Simulation summary

Hf2AsO2Br (P21, #4); PBE; mean electron effective mass: 0.88 m_e
Mg8S6SeTe (Cm); PBE; mean electron effective mass: 0.23 m_e
SnPtS2Se2 (P2/m), sheet, 1 layer; rev-vdW-DF2; mean electron effective mass: 0.46 m_e
Ga3Al3AsP5 (Cm, #8); WC (remark: doubtful); mean electron effective mass: 0.34 m_e
Lu4Ag2LiCuS8 (Cm); PBEsol (remark: doubtful); mean electron effective mass: 0.77 m_e
In2SeS (P3m1, #156), two-dimensional structure, layer count 2; GLLB-SC; mean electron effective mass: 0.22 m_e
Sn2HfGeO8 (Pmmm, #47); PBEsol; mean electron effective mass: 0.25 m_e
Al5InP3As3 (P1); PBEsol (remark: doubtful); mean electron effective mass: 0.32 m_e